First-principles data

r²SCAN run on tetragonal Ni-Au-Cu compound Ni₂AuCu in I4̄m2, #119, neutral vacant Ni site (site 1 of 2), 32 atoms/cell finished: density of electronic states g(E) within roughly 0.4 eV on either side of the Fermi level = 0.843 states/eV per atom, spin polarization near the Fermi level = -61.23 %, M_tot per cell = 9.058 Bohr magnetons, highest spin magnetic moment among all atomic sites = 0.729 Bohr magnetons
rev-vdW-DF2 run on RhPdZnGa, (110) film, about 8 Å thick, with Sn for the outermost Ga finished: work function Φ = 4.78 eV
HLE17 run on Ba3Y4O9 in R3, La substituting for Ba (site 3 of 3), 16.7% La finished: M_tot per cell = 1.029 Bohr magnetons, highest spin magnetic moment among all atomic sites = 0.217 Bohr magnetons
GGA-PBEsol run on monoclinic rubidium manganese sulfide Rb₂Mn₃S₄ in C2/m, #12, neutral interstitial Rb, 36 atoms/cell (remark: not the ground state) finished: computed ε(lowest unoccupied) − ε(highest occupied) = 0.000 eV
HSE12s run on Cr2AlC in R-3m, (11-20) surface, 7.0 Å film finished: computed energy gap = 0.00 eV; vs observed: bulk Cr2AlC (MAX phase): band gap = 0 eV (metallic, no gap)
HSE run on Ni2As in Fm-3m, Fe substituting for Ni, 1 in 16 finished: highest spin magnetic moment among all atomic sites = 3.224 Bohr magnetons
PET-OMAD-S (machine-learned potential) run on ilmenite-type zinc metastannate in R3̄, #148, C substituting for Zn, 1 out of 8 finished: substitutional energy = 4.57 eV
GGA-PBEsol run on BaPtGa3 in I4mm, (100) surface, 8.9 Å film finished: work function Φ = 3.59 eV
MACE-MPA-0 (machine-learned potential) run on Y2Rh2Zn in Immm finished: formation energy = -0.79 eV/atom
DFT-LDA run on β-Ti3Au in Pm-3n, Pd substituting for Ti, 1 in 24 finished: density of electronic states g(E) within roughly 0.4 eV on either side of the Fermi level = 1.103 states/eV per atom
r²SCAN run on Nb2Cr3Al in R-3m, neutral Al-on-Cr antisite, 24-atom cell finished: average outward displacement of the defect's nearest neighbors = 0.067 angstrom, maximum displacement of a host atom from its unrelaxed position = 0.099 angstrom
HSE run on cubic barium iridium germanide BaIrGe (001) in P2₁3, #198, slab thickness = 6.7 Å (remark: doubtful) finished: computed E_g^dir = 0.425 eV